First-principles data

- C18H8S6 (space group P2_1/c): r2SCAN+rVV10 shifted to the HSE06 gap long-wavelength refractive index 2.34, ε_∞ 5.49, refractive index at a wavelength of 589 nm 3.47, optical birefringence (λ → ∞) 0.235, birefringence Δn at 589 nm 1.622, energy at which direct absorption first reaches 1 per micrometre 2.22 eV
- copper mercury plutonium oxide CuHgPu2O8 (space group Pm): r2SCAN shifted to the HSE06 gap long-wavelength refractive index 2.49, ε_∞ 6.19, refractive index at a wavelength of 589 nm 2.84, optical birefringence (λ → ∞) 0.379, birefringence Δn at 589 nm 0.790, energy at which direct absorption first reaches 1 per micrometre 2.41 eV
- strontium calcium copper nitride SrCa4Cu2N4 (space group P4/ncc): r2SCAN shifted to the HSE06 gap long-wavelength refractive index 2.47, ε_∞ 6.11, refractive index at a wavelength of 589 nm 2.69, optical birefringence (λ → ∞) 0.236, birefringence Δn at 589 nm 0.505, energy at which direct absorption first reaches 1 per micrometre 1.36 eV
- rubidium potassium plutonium oxide Rb4KPu3O12 (space group Im-3m): r2SCAN shifted to the HSE06 gap long-wavelength refractive index 2.10, ε_∞ 4.43, refractive index at a wavelength of 589 nm 2.29, energy at which direct absorption first reaches 1 per micrometre 2.49 eV, calculated absorption onset relative to the band gap 0.27 eV, energy at which direct absorption first reaches 10 per micrometre 2.69 eV
- nickel iron bromide NiFe2Br8 (space group C2/m): r2SCAN+U+rVV10 shifted to the HSE06 gap long-wavelength refractive index 2.07, ε_∞ 4.29, refractive index at a wavelength of 589 nm 2.25, optical birefringence (λ → ∞) 0.176, birefringence Δn at 589 nm 0.269, Abbe value 5.6
- LaGaV2O8 (space group P-3m1): r2SCAN shifted to the HSE06 gap long-wavelength refractive index 1.98, ε_∞ 3.93, refractive index at a wavelength of 589 nm 2.03, optical birefringence (λ → ∞) 0.030, birefringence Δn at 589 nm 0.026, Abbe value 29
- Li2CeSe2S (space group Cmmm): r2SCAN shifted to the HSE06 gap long-wavelength refractive index 2.59, ε_∞ 6.71, refractive index at a wavelength of 589 nm 3.13, optical birefringence (λ → ∞) 0.163, birefringence Δn at 589 nm 1.140, energy at which direct absorption first reaches 1 per micrometre 1.75 eV
- barium chromium selenide BaCr2Se4 (space group Pmmn): r2SCAN+rVV10 shifted to the HSE06 gap long-wavelength refractive index 2.81, ε_∞ 7.87, refractive index at a wavelength of 589 nm 3.52, optical birefringence (λ → ∞) 0.178, birefringence Δn at 589 nm 0.504, energy at which direct absorption first reaches 1 per micrometre 1.96 eV
- C16H16O6 (space group P-1): r2SCAN+rVV10 shifted to the HSE06 gap long-wavelength refractive index 1.75, ε_∞ 3.06, refractive index at a wavelength of 589 nm 1.81, optical birefringence (λ → ∞) 0.408, birefringence Δn at 589 nm 0.479, Abbe value 17
- C24H32N6O2S4 (space group P-1): r2SCAN+rVV10 shifted to the HSE06 gap long-wavelength refractive index 1.89, ε_∞ 3.59, refractive index at a wavelength of 589 nm 2.08, optical birefringence (λ → ∞) 0.362, birefringence Δn at 589 nm 0.712, energy at which direct absorption first reaches 1 per micrometre 2.73 eV
- cadmium beryllium telluride CdBe4Te5 (space group I-4m2): r2SCAN+rVV10 shifted to the HSE06 gap long-wavelength refractive index 2.64, ε_∞ 7.00, refractive index at a wavelength of 589 nm 2.83, optical birefringence (λ → ∞) 0.049, birefringence Δn at 589 nm 0.053, energy at which direct absorption first reaches 1 per micrometre 3.23 eV
- ytterbium bromide YbBr2 (space group Pnnm): r2SCAN+rVV10 shifted to the HSE06 gap long-wavelength refractive index 1.86, ε_∞ 3.44, refractive index at a wavelength of 589 nm 1.91, optical birefringence (λ → ∞) 0.053, birefringence Δn at 589 nm 0.071, Abbe value 17
- cubic Mn-I boracite (Mn3B7O13I): r2SCAN+U shifted to the HSE06 gap long-wavelength refractive index 1.82, ε_∞ 3.31, refractive index at a wavelength of 589 nm 1.84, Abbe value 49, energy at which direct absorption first reaches 1 per micrometre 5.52 eV, calculated absorption onset relative to the band gap 0.06 eV
- C12H14MgN4O10 (space group P-1): r2SCAN+rVV10 shifted to the HSE06 gap long-wavelength refractive index 1.68, ε_∞ 2.83, refractive index at a wavelength of 589 nm 1.71, optical birefringence (λ → ∞) 0.354, birefringence Δn at 589 nm 0.392, Abbe value 30
- C28H22Cl4N2Pt (space group P-1): r2SCAN+rVV10 shifted to the HSE06 gap long-wavelength refractive index 1.81, ε_∞ 3.28, refractive index at a wavelength of 589 nm 1.87, optical birefringence (λ → ∞) 0.136, birefringence Δn at 589 nm 0.161, energy at which direct absorption first reaches 1 per micrometre 2.65 eV
- sodium silver lead bromide NaAgPbBr4 (space group Imma): r2SCAN+rVV10 shifted to the HSE06 gap long-wavelength refractive index 2.01, ε_∞ 4.03, refractive index at a wavelength of 589 nm 2.08, optical birefringence (λ → ∞) 0.037, birefringence Δn at 589 nm 0.038, Abbe value 17